Simulation summary

| Compound | Space group | Case | Method | Remark | Result |
|---|---|---|---|---|---|
| Mo | Im-3m | free-standing 1.12 nm thick (110) film, 5 atomic layers, with 7.1 Cl atoms/nm² adsorbed in an ordered layer on the top face, 300 K, current along [001] | PBEsol on rescaled r²SCAN geometries | not checked against measurements; the adsorbed atoms are so close that they probably repel and overlap | conductance per unit width in the ballistic limit 13.4 G₀/nm; ballistic conductance per unit cross-sectional area 0.937 ×10¹⁵ S/m²; bulk-normalized ballistic conductance per area 0.714; (σ/τ)/(σ/τ)_bulk at equal constant τ 0.518; ballistic conductance normalized to the clean-film value in the same crystallographic direction 0.653 |
| gas-phase abstraction reaction of AlH(CH$_3$)$_2$ with CH$_3$ to give AlH(CH$_2$)(CH$_3$) and CH$_4$ | - | - | ωB97X-D3(BJ) | - | entropy change from separated reactants to the transition state on the doublet potential energy surface at 298 K and 1 bar -129.3 J/(mol K); change in zero-point energy on going from the free reactants to the doublet transition state -0.6 kJ mol⁻¹ |
| threefold-coordinated Ge atom with one dangling bond and three Ge neighbours, near the interface between Al$_2$O$_3$ and Ge(001) | - | 0.5 Å from the bottom Al$_2$O$_3$/Ge(001) interface (interface 2), on the Ge side | TASK | one site in one model; the same calculation in HSE06 failed its lab check on Si and SiC | (0/-1) charge transition level above the Ge VBM 0.08 eV |
| amorphous Al2O3 on amorphous InGaZnO4 | - | O vacancy with added NH (charge 0; 1.2 Å into the amorphous InGaZnO4 from the interface; nearest its centre are H at 0.5 Å, N at 0.5 Å and Al at 2.0 Å) in a stack | PBEsol on HSE06 geometries | atoms' shifts narrowly missed their lab check; one small model of the interface | defect-induced O 1s XPS binding energy shift in the initial-state approximation for the one atom of the higher-valued of 2 types located 2.9 Å from the center of the defect -0.05 eV; defect-induced initial-state O 1s binding-energy shift averaged over 2 atoms 3.2 Å from the defect center -0.08 eV; defect-induced In 3d BE shift in the initial-state approximation (one atom, 3.2 Å from the defect center) -0.01 eV; defect-induced O 1s BE shift in the initial-state approximation (one atom, 3.3 Å from the defect center) 0.11 eV; defect-induced O 1s BE shift in the initial-state approximation (one atom, 3.4 Å from the defect center) -0.09 eV; defect-induced Zn 2p BE shift in the initial-state approximation (one atom, 3.5 Å from the defect center) 0.01 eV |